First-principles data

The (110) surface of BaCa3Ge2 in Pmc21 (13.0 Å film) was studied in r2SCAN meta-GGA, where its surface energy σ equals 0.66 J/m².